{"compound": "YZn5", "space_group": "P6/mmm, No. 191", "method": "DFT-r2SCAN", "unscreened plasma energy of free electrons [eV]": 5.37, "least unscreened plasma energy over polarisations [eV]": 5.11, "lowest plasmon [eV]": 11.63, "sunlight absorbed by an opaque piece [%]": 41, "daylight through a 10 nm film [%]": 19, "width of hyperbolic range [eV]": 0.00}
{"compound": "LaAu3Al4", "space_group": "P4/mmm", "method": "DFT-r2SCAN", "unscreened plasma energy of free electrons [eV]": 5.61, "least unscreened plasma energy over polarisations [eV]": 3.75, "lowest plasmon [eV]": 13.63, "plasmonic quality −ε1/ε2 at 633 nm": 0.52, "sunlight absorbed by an opaque piece [%]": 36, "daylight through a 10 nm film [%]": 38}
{"compound": "RhIn3", "space_group": "Pnma", "method": "DFT-r2SCAN", "unscreened plasma energy of free electrons [eV]": 3.89, "least unscreened plasma energy over polarisations [eV]": 3.75, "lowest plasmon [eV]": 12.40, "sunlight absorbed by an opaque piece [%]": 42, "daylight through a 10 nm film [%]": 19, "width of hyperbolic range [eV]": 0.00}
{"compound": "Mg4AgIn5", "space_group": "P4/mmm, No. 123", "method": "DFT-r2SCAN", "unscreened plasma energy of free electrons [eV]": 8.02, "least unscreened plasma energy over polarisations [eV]": 6.72, "lowest plasmon [eV]": 11.32, "plasmonic quality −ε1/ε2 at 633 nm": 0.88, "sunlight absorbed by an opaque piece [%]": 16, "daylight through a 10 nm film [%]": 14}
{"compound": "B1 HoSe", "method": "DFT-r2SCAN", "unscreened plasma energy of free electrons [eV]": 6.72, "lowest plasmon [eV]": 2.88, "width of clear window above plasmon [eV]": 0.00, "plasmonic quality −ε1/ε2 at 633 nm": 3.0, "sunlight absorbed by an opaque piece [%]": 27, "daylight through a 10 nm film [%]": 77}
{"compound": "Ba5P5I3", "space_group": "C2/m", "method": "r2SCAN+rVV10", "unscreened plasma energy of free electrons [eV]": 1.26, "least unscreened plasma energy over polarisations [eV]": 0.03, "lowest plasmon [eV]": 0.88, "interband onset [eV]": 2.85, "width of clear window above plasmon [eV]": 1.98, "sunlight absorbed by an opaque piece [%]": 78}
{"compound": "Hf6Rh5Zn", "space_group": "Immm, No. 71", "method": "DFT-r2SCAN", "unscreened plasma energy of free electrons [eV]": 3.74, "least unscreened plasma energy over polarisations [eV]": 3.10, "lowest plasmon [eV]": 12.56, "plasmonic quality −ε1/ε2 at 633 nm": 0.46, "sunlight absorbed by an opaque piece [%]": 40, "daylight through a 10 nm film [%]": 43}
{"compound": "Sr3Ca12Al", "space_group": "P4/mmm, No. 123", "method": "DFT-r2SCAN", "unscreened plasma energy of free electrons [eV]": 2.51, "least unscreened plasma energy over polarisations [eV]": 2.19, "lowest plasmon [eV]": 4.39, "width of clear window above plasmon [eV]": 0.00, "plasmonic quality −ε1/ε2 at 633 nm": 1.7, "sunlight absorbed by an opaque piece [%]": 29}